ZrW2NbC4 (No. 12), (001) plane strained biaxially by +2.4% by r2SCAN meta-GGA → mean atomic volume 11.6 Å³ per atom
SrCuZnAs2 (F222), I-4m2 order by PET-OMAD-S (machine-learned potential) → mean atomic volume 19.7 Å³ per atom